DFT results

Sn₅Ba₂Ge [Amm2] was studied in PBE (remark: doubtful: it includes the strain energy of another functional's geometry), where its BaSn₃–BaGe₃ mixing energy (P63/mmc endmembers as reference) equals 19.75 meV atom⁻¹.
Within LDA (VWN), BaSnGe2 [Cmcm] (remark: doubtful: it includes the strain energy of another functional's geometry) is found to have a BaSn₃–BaGe₃ mixing energy (P63/mmc endmembers as reference) of 30.38 meV atom⁻¹.
Within PBE, SnBa₂Ge₅ [Amm2] (remark: doubtful: it includes the strain energy of another functional's geometry) is found to have a BaSn₃–BaGe₃ mixing energy (P63/mmc endmembers as reference) of 19.84 meV atom⁻¹.